DFT results

When Mn substituting for Ni at the Σ9 (221)[1-10] symmetric tilt grain boundary in CsCl-type NiAl (most stable site, one solute atom per 0.74 nm²) is calculated with r²SCAN, the solute-to-nearest-Al distance for the Mn solute is 2.51 Å, the solute-to-nearest-Ni distance for the Mn solute is 2.54 Å, the Bader charge on the Mn solute atom is -0.51 e, the Hirshfeld magnetic moment on the Mn solute atom is 3.20 Bohr magnetons and the site volume of the Mn solute from Voronoi tessellation is 12.6 Å³.